Calculated properties

formula & space group & case & theory & remark & E$_{seg}$ at the tighter in-plane site of the fault, negative for binding [eV] & ΔE$_{seg}$ (most favorable site near the fault, negative = segregation favored) [eV] \\
\hline
Ru & P6$_{3}$/mmc & Zr substituting for Ru at the (10-12) coherent twin boundary & PBEsol on r2SCAN geometries & not checked against measurements & 0.263 & -1.063 \\